Simulation summary

Task: estimate the r2SCAN result for an O atom (bonded to 2 In and 2 Zn; 2.63 Å from the defect) at an O vacancy (charge +2; the missing O was bonded to 1 In, 1 Ga and 1 Zn; nearest metals Zn at 2.2 Å, Ga at 2.5 Å, In at 2.7 Å, Ga at 3.2 Å and In at 3.4 Å) in amorphous InGaZnO4 quenched at 3 K/ps (remark: such values missed their lab check; a learned potential made the glass).
Answer: C_Q(¹⁷O) 2.67 MHz and asymmetry parameter of the nuclear quadrupole interaction 0.18